Computed values

With r²SCAN+rVV10, we obtain for the reaction C=C + HF → C(F)-CH of one molecule with one C=C bond in amorphous carbon hydrogenated to 36 at.% H (model composition C96H54) (at one 1.34 Å bond picked as typical, with the attacked C bonded to 3 C, and the double bond's other C to 1 H and 2 C at angles of 118° and 118° to the bond, before the molecule comes) (remark: the glass is a bond-switching model) a Bader charge on the attacked C atom of -0.20 e and a Bader charge of the double bond's other C of 0.08 e.